Calculated properties

Crystal	Space group	Case	Theory	Remark	Result
beta-Ga₂O₃	C2/m	Be_Ga, charge 0, spin 1/2, on the Ga site with 4 O at a mean 1.84 Å, about Cs symmetry, nucleus: Ga with 6 O at 1.92 to 2.09 Å, 2.09 Å from the atom with the most spin, mean of 2 alike	HSE06	-	⁶⁹Ga quadrupole coupling constant 20.3 MHz; EFG asymmetry parameter η 0.18; spin density integrated over the atom's Voronoi cell -0.007 electrons; s-orbital spin population in the atom's PAW sphere -0.003 electrons; p-projected spin magnetization within the atom's PAW sphere -0.006 electrons
GaN	-	F_N-Cd_Ga pair, charge 0, spin 1/2, about C1 symmetry, nucleus: Ga with 4 N at 1.93 to 1.96 Å, 3.12 Å from the atom with the most spin	DD-PBE0 on HSE06 geometries	this charge is never the stable one	⁶⁹Ga quadrupole coupling constant 3.00 MHz; spin density integrated over the atom's Voronoi cell 0.011 electrons